First-principles data

formula  system  theory  remark  reacting Hf···I separation at the transition state [Å]  reacting I···Cu separation at the transition state [Å]
bare copper(111)  reaction HfI4 → HfI3* + I* at a full inhibitor layer of butylphosphonic acid (bound by BuPO3H2 → PC4H10O3* + ½ H2; 5.4 per nm²), surface cell area 1.48 nm²  r2SCAN+rVV10  a surface atom is drawn up, over an unknown barrier; an inhibitor lifts off the surface, over an unknown barrier; an unconfirmed saddle; includes a rearrangement of the surface; the inhibitors move aside, over an unknown barrier  4.13  3.56